Q: What does DFT (r2SCAN) give for MoSi2-type Ti2Pd (I4/mmm) (-1.5% uniaxial strain along [100]) (remark: without LO-TO splitting)?
A: The highest Γ-point phonon frequency is 320 cm⁻¹.

Q: What does r2SCAN-L give for Ti2PdNi3Al2 (P-4m2)?
A: The DOS within ~0.2 eV of EF is 0.848 states/eV per atom.

Q: What does DFT (r2SCAN) give for TiCd2 (P4/nmm) (remark: doubtful)?
A: The DOS within ~0.2 eV of EF is 0.599 states/eV per atom.

Q: What does hybrid DFT (HSE06) give for GaInSb2Te6 (Imm2)?
A: The formation energy per atom is -0.08 eV per atom.